DFT results

Q: What does mBJ give for Sn3N4 (tin nitride) (space group #166)?
A: The hole effective mass (harmonic mean over directions) is 0.277 m_0.

Q: What does optB88-vdW give for indium gallium aluminum phosphide (InGa2Al2P5) (space group #160)?
A: The hole effective mass (harmonic mean over directions) is 0.304 m_0.

Q: What does MGGAC give for cesium iridium selenide (CsIrSe2) (space group #166)?
A: The hole effective mass (harmonic mean over directions) is 0.855 m_0.

Task: estimate the SCAN result for RaAuSF (space group P4/nmm).
Answer: hole effective mass (harmonic mean over directions) 0.654 m_0

Q: What does r2SCAN give for RbLi2ScSb2 (space group P-3m1)?
A: The hole effective mass (harmonic mean over directions) is 0.410 m_0.

Q: What does PBEsol give for CaGeTeSe (space group #10)?
A: The hole effective mass (harmonic mean over directions) is 0.521 m_0, the Voigt–Reuss–Hill shear modulus is 32.19 GPa, the Young's modulus (Voigt–Reuss–Hill average) is 79.83 GPa, the highest phonon frequency at q = 0 for the cell used in the calculation is 233.2 cm^-1, the ν_VRH is 0.240 and the polycrystalline P-wave velocity is 4.327 km/s.

Q: What does vdW-DF3-opt1 give for NaLiAg2HfS4 (space group P-42m) (remark: doubtful)?
A: The hole effective mass (harmonic mean over directions) is 0.913 m_0 and the highest phonon frequency at q = 0 for the cell used in the calculation is 447.8 cm^-1.

Task: estimate the mBJ result for potassium copper fluoride (KCuF2) (space group #122).
Answer: hole effective mass (harmonic mean over directions) 8.617 m_0